DFT results

At the HSE06 hybrid DFT level, hexagonal strontium nickelate [P63/mmc] (uniaxial strain ∥ [1-100]: +1.5%) shows a calculated energy gap of 3.14 eV.
At the HSE06 hybrid DFT level, Hf5Bi4 [I4/m] ((001)-plane biaxial strain: -0.8%) shows a calculated energy gap of 0.00 eV.
At the HSE06 hybrid DFT level, MgZnSn2P4O16 [C2/m] ((001)-plane biaxial strain: -1.5%) shows a calculated energy gap of 4.90 eV.
At the vdW-DF level, Zr4RhGa [P4/mcc] shows a calculated energy gap of 0.00 eV.